DFT results

Cs2Ge2S5 in C2/c, monoclinic was studied in HSE06, where its computed min. direct gap equals 3.69 eV and its computed band-gap energy (incl. SOC) equals 3.68 eV.
NASICON-type lithium zirconium phosphate in R-3c, rhombohedral was studied in r2SCAN, where its elastic tensor component C11 equals 184 GPa, its elastic tensor component C12 equals 79.2 GPa, its elastic tensor component C13 equals 40.8 GPa, its elastic tensor component C33 equals 96.4 GPa, its elastic tensor component C44 equals 39.3 GPa and its elastic tensor component C14 equals -9.2 GPa.
GaZnHf4N2 in P-6m2, hexagonal was studied in r2SCAN, where its formation energy equals -1.13 eV per atom.
Within r2SCAN+rVV10, PuAcSe2 in R-3m, rhombohedral is found to have a DOS at EF with SOC of 0.96 per eV per atom.